Simulation summary

- Ba2Pd4SnSb3 (space group P-4m2), neutral Sb vacancy (4-fold site), 30-atom cell, from the pure elements: hybrid DFT (HSE06) (remark: doubtful: it includes the strain energy of another functional's geometry) formation energy 1.96 eV
- Ba2AgIn7 (space group P-4m2, tetragonal), neutral In vacancy defect (v_{In}) (site 1 of 5), 30-atom supercell, referenced to the pure elements: SOGGA (remark: doubtful: it includes the strain energy of another functional's geometry) formation energy 0.95 eV